r2SCAN+rVV10 gives a neutral S atom on N's site in H-covered GaN(000-1) (H on three top atoms in four, 1.05 nm² cell) (remark: its electronic state is in doubt; the polar slab has an unscreened field) a mean length of the S atom's bonds to the host (in the top atomic layer (a threefold site)) of 2.30 Å and a mean length of the S atom's bonds to the host (in the fifth atomic layer) of 2.28 Å.
r2SCAN+rVV10 predicts that a neutral S atom on C's site in H-passivated diamond(110) (1.07 nm² cell) (remark: a carrier lies partly on the slab's underside; the dopant has lost some of that site's bonds; the reference's carrier lies at the surface, so it depends on that one's depth) has a mean length of the S atom's bonds to the host (in the second atomic layer) of 1.74 Å.